Simulation summary

Task: estimate the LAK on r2SCAN geometries result for an O atom (bonded to 2 In and 1 Ga; 3.81 Å from the defect) at an O vacancy holding one H (charge -1; as H on metal; the missing O was bonded to 1 In, 1 Ga and 1 Zn; nearest metals In at 1.5 Å, Ga at 1.7 Å, Zn at 1.9 Å, Zn at 3.4 Å and Zn at 3.4 Å) in amorphous InGaZnO4 of low density (5.24 g/cm³) (remark: such values missed their lab check; a learned potential made the glass; metals trap two of the electrons, and in HSE06 such forms are almost never as stable as charge +1).
Answer: quadrupole coupling C_Q of ¹⁷O 4.89 MHz